First-principles data

Calculations on a substitutional As impurity at the Se site (next to 1 Hg and 3 Mg) in MgHgSe2 (R3m) (7.14% As substitution) with DFT-PBE yield a lattice constant a of 4.336 angstrom, a c-axis length of 21.19 angstrom, a doped-site bond distance d_avg, averaged over the 4 nearest neighbours of 2.583 angstrom and a ΔV/V (per-atom volumes) of -0.119 %.